Simulation summary

According to r2SCAN+rVV10, the (350) facet of CClF₃ [Cmc2₁] has a surface energy of 0.10 J/m2. At the r2SCAN+U with independent particles and r2SCAN+U's gap, at 589 nm level, gamma-Fe2SiO4 [Fd-3m] shows a birefringence at 589 nm, if that lies below the direct gap of 0.043 and a refractive index at 589 nm, if that lies below the direct gap of 2.03. According to r2SCAN+rVV10, Y₂HfO₅ [Cmcm] has a volume of 15.4 Å³/atom. At the r2SCAN+rVV10 level, Hf₂NbIn [P4/mmm] shows a density of 11.36 g/cm³, an energy above competing phases of -3 meV/atom, a cohesive energy of 5.89 eV/atom and a states at Fermi level of 0.83 per eV per atom. At the r2SCAN+rVV10 level, MgMnF6 [R-3] shows a volume of 11.2 Å³/atom. At the r2SCAN+rVV10 level, Mg2ZnSe2S [Cmc21] shows a density of 3.56 g/cm³, an energy above competing phases of 46 meV/atom and a cohesive energy of 3.59 eV/atom. According to r2SCAN+rVV10, AgIn5S8 [R-3m] has a shear modulus of 23 GPa and a Young's modulus of 63 GPa. At the r2SCAN+rVV10, with independent particles level, CaPdSn [Pnma] shows a film's extinction coefficient k at 365 nm of 2.26 and a film's refractive index n at 365 nm of 1.60. At the r²SCAN level, Sc₂FeAl₄Si₂ [I4/mmm] shows a width of the hyperbolic range of photon energy of 0.00 eV, a chroma C* of 3, a lightness L* of 73, a redness a* of 2, a yellowness b* of 2.7 and a least plasma energy over polarisations of 2.49 eV. At the PBEsol with the coupling to phonons level, hexagonal ZrP [P63/mmc] shows a Sommerfeld coefficient γ of 1.72 mJ/(mol K²). At the HSE06 level, Ga2Si2O7 [P-1] (remark: without LO-TO splitting) shows a top optical phonon of 1159 cm-1. At the AMSET without the carriers' screening of phonons (r2SCAN's bands fitted to HSE06's, with spin-orbit coupling) level, SrIn₂O₄ [Pnma] shows a share of polar phonons in the pure crystal's scattering of electrons at 900 K of 99 %, a ratio of the best axis's peak power factor with electrons at 900 K by AMSET to the worst axis's at that doping of 1.1, a peak power factor with electrons at 900 K by AMSET along the best axis of 2.7 μW/(cm K²), a conductivity with 10¹⁹ electrons per cm³ at 900 K by AMSET of 24 S/cm and a mobility with 10¹⁹ electrons per cm³ at 900 K by AMSET of 15 cm²/(V s). At the r2SCAN+rVV10 level, the (101̄) facet of BeGeAsP [Cc] (remark: may be polar) shows a surface energy of 1.30 J/m2. According to r²SCAN, Sc₃As₂Se [Pmmn] has a theoretical band gap of 0.00 eV. At the r2SCAN+rVV10 level, HfZr₂Sb₄ [I4̄2d] shows a net moment of 0.00 μB/atom. According to r2SCAN, from the Fermi surface, CaCuGe [P6̄m2] has a mean plasma frequency of 5.22 eV. According to r²SCAN, the (131) surface of Fe2CoB2 [Cmmm] has a work function of 4.44 eV. According to r²SCAN, CuIn₂AsTe₂ [I4̄m2] has an energy of formation of -0.38 eV/atom. At the r²SCAN level, Na2HgSiO4 [I-42m] shows a bulk modulus of 82 GPa. At the HSE06 with independent particles, at long wavelengths level, AgIn2AsS2 [I-4m2] shows a long-wave birefringence by independent particles on HSE06's bands of 0.014 and a long-wave refractive index by independent particles on HSE06's bands of 2.64. At the r²SCAN level, the (110) surface of Ga2GeSe [I-42d] shows an ionization energy of 5.06 eV. At the r²SCAN level, Cu2CdGeSe3S [Cm] shows a lattice thermal conductivity in its best direction at 300 K by the Boltzmann equation in r2SCAN of 4.44 W/(m K). At the r²SCAN level, the (011) facet of HgTl₅Te₂ [Pbam] (remark: perhaps lowered by a distortion) shows a surface energy of 0.22 J/m2. At the r2SCAN+rVV10 level, AuAlTe₂ [I4̄2d] shows an energy of formation of -0.30 eV/atom.